First-principles data

In2Zr in I4_1/amd, No. 141 by DFT-PBEsol → theoretical band gap 0.00 eV
ordered CuMg0.5Zn0.5P2O7 in C2, No. 5 by hybrid DFT (HSE06) → theoretical band gap 3.68 eV
AlGa2InPN3 in Cm, No. 8 by hybrid DFT (HSE06) → theoretical band gap 0.63 eV
Sc2YTe4 in C2/m, No. 12, (001)-oriented surface, 19.2 Å film by HSE03 → theoretical band gap 0.00 eV